Simulation summary

the tin silicide SnSi$_2$ [Fm$\bar{3}$m, cubic] (3 GPa) was studied in DFT (r2SCAN) (remark: doubtful: it includes the strain energy of another functional's geometry), where its enthalpy relative to the Imma phase equals 745.9 meV atom⁻¹.